compound & space group & case & functional & result \\
\hline
cubic Ti-W compound TiW & Pm-3m & - & PBEsol+DMFT & theoretical band gap 0.00 eV \\
orthorhombic Zr-In-Al compound Zr2InAl & Cmmm & - & HSE06 & mean density of states in a window of roughly ±0.4 eV centred on EF 0.527 states/eV per atom \\
rhombohedral BaSrRuNbO6 & R-3m & superlattice with 2/2 periodicity & r2SCAN & atomic volume 13.0 Å^3/atom \\
Ni3GeTe2 & - & atomically thin sheet & HSE06+D3(BJ) & theoretical band gap 0.00 eV \\